{"compound": "SiO₂ (silicon(IV) oxide)", "space_group": "I4₁/amd", "method": "PBE+D3(BJ)", "remark": "doubtful: it includes the strain energy of another functional's geometry", "energy relative to the P6222 structure [meV/atom]": 148.1}